{"compound": "a free-standing (-111) film of 6 cation layers cut from monoclinic (P21/c) HfO2", "system": "bare, doped with 2 Y for Hf and 1 O vacancy per 44 Å² cell, dopants in the second cation layer", "method": "r2SCAN on r2SCAN+rVV10 geometries", "remark": "the same calculation in r2SCAN+rVV10 missed its lab check; includes a move of the O vacancy to the surface", "E_seg(Y) relative to the slab's central layers (negative means segregation is preferred) [eV per Y]": -0.509}
{"compound": "Si₂Ge≡Si• defect at the SiO₂/Si₀.₅Ge₀.₅(001) interface, Si₀.₅Ge₀.₅ pseudomorphic to Si", "system": "0.8 Å into the Si0.5Ge0.5 from interface 2, total charge 0, reaction: Si-H + HF → Si-F + H2", "method": "RPBE", "remark": "one path at one site in one model; the reactants have a lower arrangement; not checked against measurements", "energy of the initial state with respect to a lone neutral passivated site and a free HF molecule [eV]": 0.51}
{"compound": "CuI adsorbed on the CH₃CH(CH₂)CH₃-precovered Al-terminated θ-CuAl₂(001) surface (3.4 CH₃CH(CH₂)CH₃/nm²)", "system": "1.46 nm² cell", "method": "optB88-vdW//rev-vdW-DF2", "remark": "the same calculation in rev-vdW-DF2 missed its lab check on clean surfaces; the surface itself rearranges", "binding energy to the surface (negative if bound) [eV]": -3.28, "change in adsorbate binding energy from the clean surface (positive = weakened, negative = strengthened) [eV]": -0.10}
{"compound": "OH-terminated amorphous InGaZnO₄ (6.9 OH nm⁻²)", "system": "F atom (in a molecule with no bond to the surface; bonded to Xe; accepting an H bond from O; one of 2 alike) of intact adsorbed XeF2, coverage 0.86 per nm²", "method": "PBEsol ΔSCF on r2SCAN+rVV10 geometries", "remark": "its lab check passed, but had no case like this; one small patch, and a learned potential made the glass; the surface is metastable, as it has a lower form; at best metastable, as a reacted form is lower; less sure, as electrons probably drifted into a level that the hole pulls down; a charge-transfer final state, so the main line may lie higher", "binding energy E_b of the fluorine 1s level with respect to the vacuum level of the surface without adsorbates (calibrated to one measured line) [eV]": 689.91}